DFT results

r2SCAN run on Al2IrCo3Mn2 (space group P-4m2) finished: magnetisation = 1.01 T, spin polarisation at Fermi level = 43 %
r2SCAN run on CuGd3SiS7 (space group P6_3) finished: volume = 20.5 Å³ per atom
r2SCAN run on Sr3NF3 (space group Pm-3m) finished: field gradient's asymmetry (F) = 0.00
r2SCAN+rVV10 run on Cr2Te2Se (space group R-3m) finished: hole mass (in the ab plane) = 1.4 m_e, hole mass (along c) = 0.25 m_e
r2SCAN run on PdSe (space group R3m) finished: interband ε2 (3 eV) = 7.6, interband ε2 (5 eV) = 5.0
r2SCAN run on InBe2KF8 (space group C2/m) finished: r2SCAN gap without the coupling = 5.88 eV
HSE06 run on Sn2GeF6 (space group P-1) finished: theoretical band gap = 4.34 eV
r2SCAN run on AlCdNaF6 (space group Pnma) finished: r2SCAN gap without the coupling = 5.66 eV
r2SCAN run on NbTaZnO6 (space group P-31c) finished: formation energy = -2.62 eV per atom
r2SCAN run on Sn2InZn (space group P4/mmm), Mössbauer hyperfine parameters of 119Sn finished: isomer shift against CaSnO3 or SnO2 (Sn) = 2.79 mm/s, quadrupole splitting (Sn) = 0.18 mm/s, field gradient Vzz (Sn) = -2.13 ×10²¹ V/m², field gradient's asymmetry (Sn) = 0.00
r2SCAN+rVV10 run on TaCrBa2Se6 (space group C2/m) finished: volume = 26.0 Å³ per atom
r2SCAN+U run on Ca2CrO7P (space group Cm) finished: quadrupole coupling size (Cr) = 29.7 MHz, highest NQR line (Cr) = 15.6 MHz, field gradient Vzz (P) = 4.53 ×10²¹ V/m², field gradient's asymmetry (P) = 0.12
HSE06 run on Cd2LaNaO4 (space group I4/mmm) finished: theoretical least direct gap = 1.94 eV, theoretical band gap with spin-orbit coupling = 1.62 eV
r2SCAN run on Ir2Fe3Y2B4 (space group Fmmm) finished: formation energy = -0.50 eV per atom
HSE06 run on Cu2PbCaF8 (space group I-4) finished: sizes of the largest moments within atomic spheres (Cu) = 0.82 μB
r2SCAN+rVV10 run on C12H8F12I2N2 (space group P-1) finished: electrons per atom (filled shells, C 2p) = 2.3, band centre from the valence band top (filled shells, C 2p) = -5.18 eV, electrons per atom (filled shells, H 1s) = 0.7, band centre from the valence band top (filled shells, H 1s) = -4.25 eV, electrons per atom (filled shells, N 2p) = 3.6, band centre from the valence band top (filled shells, N 2p) = -2.22 eV
r2SCAN run on CrTiB2 (space group Amm2) finished: elastic constant (C44) = 212 GPa, elastic constant (C55) = 218 GPa, elastic constant (C66) = 266 GPa
r2SCAN+U run on V2O3F (space group C2) finished: electrons per atom (filled shells, V 3d) = 3.0, band centre from the valence band top (filled shells, V 3d) = -3.01 eV, electrons per atom (filled shells, O 2p) = 4.9, band centre from the valence band top (filled shells, O 2p) = -4.20 eV, electrons per atom (filled shells, F 2p) = 5.6, band centre from the valence band top (filled shells, F 2p) = -5.97 eV
r2SCAN run on Sc2UCa3P6 (space group C2/m) finished: energy above hull = 32 meV/atom, cohesive energy = 4.77 eV/atom, density = 3.99 g/cm³, formation energy with spin-orbit coupling = -1.446 eV/atom
HSE06 run on Sn2La4Si (space group C2/m) finished: sizes of the largest moments within atomic spheres (La) = 0.12 μB
r2SCAN run on Al2Pd4Ba3 (space group C2/m) finished: states at the Fermi level = 0.52 per eV per atom
r2SCAN+U run on ZnV3O(PO4)3 (space group P21/m) finished: field gradient Vzz (Zn) = -4.83 ×10²¹ V/m², field gradient's asymmetry (Zn) = 0.19, quadrupole coupling size (Zn) = 14.2 MHz, highest NQR line (Zn) = 4.24 MHz
r2SCAN run on In2MgGeO6 (space group R3) finished: bulk modulus = 164 GPa
r2SCAN run on MgLa5S8 (space group I-4) finished: interband ε2 (3 eV) = 1.7, interband ε2 (5 eV) = 9.3
r2SCAN run on Al2Au6Cu (space group Fmmm) finished: states at the Fermi level = 0.27 per eV per atom
r2SCAN+rVV10 run on AlBa3Se4Cl (space group Pnma) finished: shear modulus = 18.0 GPa, Young's modulus = 46.8 GPa, Poisson ratio = 0.30, density = 4.81 g/cm³, hydrostatic bulk modulus = 39.1 GPa, universal anisotropy index = 0.21
r2SCAN run on Sn4Cu3NiSr2 (space group P-4m2) finished: permittivity at 633 nm (ε1) = -6.7, permittivity at 633 nm (ε2) = 9.7
r2SCAN run on GaLa2Ge6 (space group C2/m) finished: formation energy = -0.51 eV per atom
r2SCAN run on Mg2Co12B7 (space group Pm) finished: theoretical band gap = 0.00 eV
r2SCAN+U run on CaCr(PO4)2 (space group P-3) finished: hole mass (in the ab plane) = 3.4 m_e, hole mass (along c) = 7.8 m_e
r2SCAN run on Zr3Gd4O12 (space group P1) finished: mean Bader charge (Gd) = 2.15 e, mean Bader charge (Zr) = 2.67 e, mean Bader charge (O) = -1.38 e
r2SCAN run on Cu4ScSi2 (space group R-3m) finished: plasma frequency = 5.32 eV, rms Fermi velocity = 6.27 ×10⁵ m/s, resistivity times mean free path = 11.2 ×10⁻¹⁶ Ω m², lowest plasma frequency = 4.41 eV, highest plasma frequency = 5.72 eV, resistivity times mean free path along best axis = 9.63 ×10⁻¹⁶ Ω m²